Computed values

compound & system & method & remark & H-O distance at the transition state (a bond that the reaction forms) [Å] & O-Si distance at the transition state (a bond that the reaction forms) [Å] & H-O distance at the transition state (a bond that the reaction breaks) [Å] & O-Si distance at the transition state (a bond that the reaction breaks) [Å] \\
\hline
bare (0001) face of low quartz (SiO2) terminated by siloxane groups & reaction MeOH → OMe* + H* (dissociative adsorption), 1.44 nm² cell & r2SCAN+rVV10 & the saddle covers only part of the step; the saddle may be that of another motion & 0.98 & 1.69 & 2.16 & 2.00 \\